DFT results

[r2SCAN meta-GGA] tetragonal Cu2USi2 (space group I4/mmm): imaginary part of the interband dielectric function at 3 eV = 16, imaginary part of the interband dielectric function at 5 eV = 9.3
[r2SCAN meta-GGA] monoclinic W2Ta3Ti2 (space group C2/m): imaginary part of the interband dielectric function at 3 eV = 17, imaginary part of the interband dielectric function at 5 eV = 18